Computed values

formula; space group; system; theory; result; measured
rhombohedral Ta4Ge3; R3m; -; GGA-PBE; "density 12.85 g/cm³; mean distance to the nearest neighbour 2.814 Å; lattice constant a 2.970 Å; lattice constant c 47.77 Å; mean distance from the Ge site to its 6 nearest neighbours 2.817 Å"; -
Ti2IrCo5; Amm2; -; GGA-PBEsol; "density 10.36 g/cm³; mean distance to the nearest neighbour 2.476 Å; lattice constant a 4.099 Å; lattice constant b 5.142 Å; lattice constant c 8.861 Å; mean distance from the Ti site to its 12 nearest neighbours 2.561 Å"; -
rhombohedral GaB4N3As2; R3m; -; GGA-PBEsol; "density 5.017 g/cm³; mean distance to the nearest neighbour 1.686 Å; lattice constant a 3.049 Å; lattice constant c 37.59 Å; mean distance from the As site to its first shell of neighbours 1.969 Å"; -
rhombohedral SbBiNAs; R3m; -; PBE+D3(BJ); "density 8.193 g/cm³; mean distance to the nearest neighbour 2.537 Å; lattice constant a 3.802 Å; lattice constant c 20.39 Å; mean distance from the Bi site to its 3 nearest neighbours 2.393 Å"; -
cubic AgNaO; F-43m; +1% biaxial strain parallel to (001); GGA-PBEsol; "density 5.518 g/cm³; mean distance to the nearest neighbour 2.430 Å; shortest distance from Na to its first shell of neighbours 2.430 Å; longest distance from Na to its first shell of neighbours 2.430 Å; strain normal to the (001) plane -0.532 %"; -
AlB3As4; Imm2; -; PBE+D3(BJ); "density 3.910 g/cm³; mean distance to the nearest neighbour 2.011 Å; lattice constant a 3.515 Å; lattice constant b 13.86 Å; lattice constant c 6.264 Å; mean distance from the As site to its first shell of neighbours 2.013 Å"; -
PtNi3Ga4; Cmmm; -; GGA-PBEsol; "density 10.72 g/cm³; mean distance to the nearest neighbour 2.516 Å; lattice constant a 5.861 Å; lattice constant b 11.75 Å; lattice constant c 2.925 Å; mean distance from the Ga site to its 14 nearest neighbours 2.710 Å"; -
K2VNbO6; P4/mmm; -; GGA-PBEsol; "density 4.468 g/cm³; mean distance to the nearest neighbour 2.075 Å; lattice constant a 3.906 Å; lattice constant c 7.747 Å; mean distance from the V site to its 6 nearest neighbours 1.924 Å"; -
cubic PbTlBr3; Pm-3m; -; GGA-PBEsol; "density 5.478 g/cm³; mean distance to the nearest neighbour 3.153 Å; lattice constant a 5.823 Å; mean distance from the Tl site to its 12 nearest neighbours 4.117 Å"; -
hcp yttrium; -; -; GGA-PBEsol; "density 4.731 g/cm³; mean distance to the nearest neighbour 3.475 Å; lattice constant a 3.595 Å; lattice constant c 5.575 Å; mean distance from the Y site to its 12 nearest neighbours 3.535 Å"; density 4.472 g/cm³ (hcp), a = 3.648, c = 5.732 Å (α-Y, Mg type)
orthorhombic Ga2In3Sb3As2; Imm2; -; GGA-PBEsol; "density 5.618 g/cm³; mean distance to the nearest neighbour 2.641 Å; lattice constant a 4.368 Å; lattice constant b 4.380 Å; lattice constant c 30.87 Å; mean distance from the Sb site to its 4 nearest neighbours 2.716 Å"; -
tetragonal Co2GdKO6; P4/mmm; -; GGA-PBEsol; "density 6.498 g/cm³; mean distance to the nearest neighbour 2.006 Å; lattice constant a 5.392 Å; lattice constant c 3.606 Å; mean distance from the Gd site to its 8 nearest neighbours 2.491 Å"; -